Simulation summary

[LDA] orthorhombic Ca₄ZnTe₄S (No. 71): calculated smallest direct gap = 1.392 eV
[r²SCAN] trigonal In₄GaScN₆ (No. 143): D_calc = 6.205 g cm⁻³, average nearest-neighbor distance = 2.062 Å, cell parameter a = 6.042 Å, length of lattice vector c = 5.571 Å, average nearest-neighbor distance at the 4-coordinate Sc site = 2.121 Å
[HSE06] orthorhombic Ti₃B₂O (No. 71) (remark: doubtful: it includes the strain energy of another functional's geometry): energy relative to the ordered C2/m structure = -34.31 meV/atom
[r²SCAN] monoclinic Ta₂Ge₃ (No. 12): cell parameter a = 9.274 Å, length of lattice vector b = 3.625 Å, length of lattice vector c = 6.537 Å, D_calc = 11.68 g cm⁻³, average nearest-neighbor distance = 2.658 Å, conventional-cell β = 131.4 °